DFT results

* Al<sub>3</sub>NPSb [No. 8], +1% uniaxial strain along [100]: r2SCAN meta-GGA longest P bond length in the first coordination shell 2.419 Å, average lateral strain -0.301 %
* Nb<sub>3</sub>AsP<sub>2</sub> [No. 8], +0.75% biaxial strain in the (001) plane: DFT (PBE) longest P bond length in the first coordination shell 2.582 Å, perpendicular strain ε<sub>⊥</sub> along the (001) normal -0.606 %